Simulation summary

PBEsol on HSE06 geometries gives Al on N's site in wurtzite AlN in P63mc (charge +1, spin 3/2, about C3v symmetry, nucleus: N with 4 Al at 1.85 to 1.90 Å, 3.46 Å from the atom with the most spin, mean of 3 alike) an isotropic part of the nitrogen-14 hyperfine tensor of 3.19 MHz, a dipolar hyperfine coupling T of ¹⁴N (A∥ = A_iso + 2T) of 0.69 MHz, a ¹⁴N nuclear quadrupole coupling constant of 0.28 MHz and a Voronoi spin population of the atom of 0.043 electrons.
DFT-r2SCAN gives a Zn atom (neighbours O at 1.90, 1.98 and 2.10 Å; H at 1.68 Å; nearest metal Zn at 2.78 Å; 1.68 Å from the defect) at an O vacancy holding one H (charge 0; as H on metal; the missing O was bonded to 1 Ga and 3 Zn; nearest metals Ga at 2.0 Å, Zn at 2.0 Å, Zn at 2.3 Å, Zn at 2.6 Å and Ga at 3.5 Å) in amorphous ternary oxide containing gallium and zinc in a mole ratio of 1 to 2 (remark: a learned potential made the glass; this form is never the stable one in HSE06) a site-projected s spin magnetisation (PAW sphere) of 0.004 electrons, a p-projected spin density integrated over the atomic PAW sphere of 0.005 electrons and an atomic d spin population ρd within the PAW radius of 0.002 electrons.